According to HSE06, FMgO3Ta (Amm2) has a theoretical band gap of 4.82 eV.